First-principles data

We ran r2SCAN+rVV10 on BiY₅Te₄ (I4/mmm) and found that its ⟨q_Bader⟩(Y) is 1.65 e, its ⟨q_Bader⟩(Bi) is -1.79 e and its ⟨q_Bader⟩(Te) is -1.61 e.